Computed values

Compound; Symmetry; System; Method; Result; experiment
Fe2Co2Al; I4/mmm; -; r2SCAN meta-GGA; "mass density 7.38 g/cc; ΔE vs. competing phases 30 meV per atom; energy of cohesion 4.77 eV/atom; electronic DOS g(EF) 0.34 per eV per atom"; -
pectolite (NaCa2Si3O8(OH)); -; -; r2SCAN meta-GGA; "mass density 2.88 g/cc; ΔE vs. competing phases -21 meV per atom; energy of cohesion 5.88 eV/atom"; density 2.888 g/cm³ (pectolite, calculated from X-ray cell)
CaYGa3O7; Cmm2; -; r2SCAN meta-GGA; "mass density 4.71 g/cc; ΔE vs. competing phases 57 meV per atom; energy of cohesion 5.54 eV/atom"; -
TaVO5; Pnma; -; r2SCAN meta-GGA; "mass density 4.50 g/cc; ΔE vs. competing phases -39 meV per atom; energy of cohesion 6.67 eV/atom"; -
Mg2Ge2As3P; C2; -; r²SCAN+rVV10; "mass density 3.93 g/cc; ΔE vs. competing phases 17 meV per atom; energy of cohesion 3.42 eV/atom"; -
Rb2LaIO6; R-3m; -; r2SCAN meta-GGA; "mass density 4.96 g/cc; ΔE vs. competing phases 71 meV per atom; energy of cohesion 4.14 eV/atom"; -
La2InO2; Cmcm; spin-paired calculation; r2SCAN meta-GGA; "mass density 5.72 g/cc; energy of cohesion 5.81 eV/atom; electronic DOS g(EF) 0.843 per eV per atom"; -
W11Cr5; Pm; -; r2SCAN meta-GGA; "mass density 15.96 g/cc; ΔE vs. competing phases 153 meV per atom; energy of cohesion 6.41 eV/atom; electronic DOS g(EF) 0.37 per eV per atom"; -
Ba2Pt5Ge3; Ibam; -; r2SCAN meta-GGA; "mass density 11.62 g/cc; ΔE vs. competing phases 39 meV per atom; energy of cohesion 5.18 eV/atom; electronic DOS g(EF) 0.46 per eV per atom"; -
K2NaGaAs2; Ibam; -; r²SCAN+rVV10; "mass density 3.32 g/cc; ΔE vs. competing phases -48 meV per atom; energy of cohesion 2.67 eV/atom"; density 3.25 g/cm³ (X-ray density)
Y4C5; Pbam; -; r²SCAN+rVV10; "mass density 4.81 g/cc; ΔE vs. competing phases 3 meV per atom; energy of cohesion 6.70 eV/atom; electronic DOS g(EF) 0.35 per eV per atom"; -
CaLa8Hf15Ir16; P-4m2; -; r2SCAN meta-GGA; "mass density 12.70 g/cc; ΔE vs. competing phases 25 meV per atom; energy of cohesion 6.94 eV/atom; electronic DOS g(EF) 0.81 per eV per atom"; -
RbCuPdSe5; P2_1/m; -; r²SCAN+rVV10; "mass density 5.39 g/cc; ΔE vs. competing phases -15 meV per atom; energy of cohesion 3.36 eV/atom"; -
Sc2OsIr; Fm-3m; -; r2SCAN meta-GGA; "mass density 11.92 g/cc; ΔE vs. competing phases 15 meV per atom; energy of cohesion 6.60 eV/atom; electronic DOS g(EF) 0.47 per eV per atom"; -
Ni3Sn4; C2/m; -; r²SCAN+rVV10; "mass density 8.82 g/cc; ΔE vs. competing phases -5 meV per atom; energy of cohesion 4.30 eV/atom; electronic DOS g(EF) 0.39 per eV per atom"; density 8.65 g/cm³ (298 K)
Y2FeAl3; R-3m; -; r2SCAN meta-GGA; "mass density 4.48 g/cc; ΔE vs. competing phases 25 meV per atom; energy of cohesion 4.37 eV/atom; electronic DOS g(EF) 0.77 per eV per atom"; -
Y2AlGe; Amm2; -; r2SCAN meta-GGA; "mass density 4.84 g/cc; ΔE vs. competing phases 19 meV per atom; energy of cohesion 4.73 eV/atom; electronic DOS g(EF) 0.34 per eV per atom"; -
NaPd2Ag; I4/mmm; -; r2SCAN meta-GGA; "mass density 8.70 g/cc; ΔE vs. competing phases 87 meV per atom; energy of cohesion 3.10 eV/atom; electronic DOS g(EF) 0.28 per eV per atom"; -
CsHoZnSe3; Cmcm; -; HSE06 hybrid DFT; "mass density 5.43 g/cc; ΔE vs. competing phases -34 meV per atom"; density 5.604 g/cm³ (orthorhombic, 153 K, X-ray density from lattice parameters)
Sn8Ge7VF48; Fmmm; -; r²SCAN0; "mass density 3.52 g/cc; ΔE vs. competing phases 64 meV per atom"; -
V5Se4; I4/m; -; GGA-PBEsol; "mass density 6.87 g/cc; ΔE vs. competing phases -24 meV per atom; electronic DOS g(EF) 0.70 per eV per atom"; -
Ag(NO3)2; C2/c; -; r²SCAN+rVV10; "mass density 3.16 g/cc; ΔE vs. competing phases 52 meV per atom; energy of cohesion 3.56 eV/atom"; -
Sr7CaMn4Sb4O24; I-4; -; HSE06 hybrid DFT; "mass density 5.88 g/cc; ΔE vs. competing phases 7 meV per atom"; -
Fe5Ir3; Cmmm; -; OFR2; "mass density 14.05 g/cc; electronic DOS g(EF) 0.61 per eV per atom"; -
Y3Au3Sb4; I-43d; -; r²SCAN+rVV10; "mass density 9.30 g/cc; ΔE vs. competing phases -51 meV per atom; energy of cohesion 4.48 eV/atom"; density 9.35 g/cm³ (directly measured density)
MoSeS; P-3m1; -; r²SCAN+D4; "mass density 5.89 g/cc; ΔE vs. competing phases 11 meV per atom"; -
ZrTiInN; P-3m1; -; r2SCAN meta-GGA; "mass density 6.97 g/cc; ΔE vs. competing phases 27 meV per atom; energy of cohesion 5.58 eV/atom; electronic DOS g(EF) 0.43 per eV per atom"; -
AlVO3; R-3; -; r²SCAN+rVV10; "mass density 4.56 g/cc; ΔE vs. competing phases 32 meV per atom; energy of cohesion 6.44 eV/atom"; -
Y3VO6; R-3; -; r²SCAN+U; "mass density 5.05 g/cc; ΔE vs. competing phases 22 meV per atom"; -
Ta4GaB; Cmcm; -; r2SCAN meta-GGA; "mass density 14.72 g/cc; ΔE vs. competing phases 153 meV per atom; energy of cohesion 7.15 eV/atom; electronic DOS g(EF) 0.51 per eV per atom"; -
GdNiAl2; Cmcm; -; r2SCAN meta-GGA; "mass density 6.22 g/cc; ΔE vs. competing phases -24 meV per atom; energy of cohesion 4.60 eV/atom; electronic DOS g(EF) 0.45 per eV per atom"; -
La6UO12; R-3; -; r2SCAN meta-GGA; "mass density 6.62 g/cc; ΔE vs. competing phases -54 meV per atom; energy of cohesion 7.06 eV/atom"; -